Calculations on face-centered cubic indium (311) (9.7 Å thin film) with r2SCAN+D4 yield a density of states N(E) averaged over approximately E_F ± 0.2 eV of 0.421 states/eV per atom.
Calculations on zirconium nitride (10-10) in P6_3/mmc, #194 (11.1 Å thin film) with rev-vdW-DF2 (remark: doubtful: it includes the strain energy of another functional's geometry) yield an E_surf of 2.4 J m⁻².
Calculations on Va_Zr (q = 0) in HZO in P-4m2, #115 ((001) biaxial strain ε = -0.75%, 24-atom cell, relative to the pure elements) with SevenNet-0 (machine-learned potential) yield an energy of formation of 15.0 eV.
Calculations on GaAl2AsSb2 in Imm2, #44 with PBEsol yield a hole effective mass m_h* harmonically averaged over directions of 0.124 m_e, a modulus of rigidity (Hill average) of 32.10 GPa, an isotropic Young's modulus in the Voigt–Reuss–Hill (VRH) scheme of 81.36 GPa, a ν_H of 0.267 and a Vickers hardness (empirical model) of 4.847 GPa.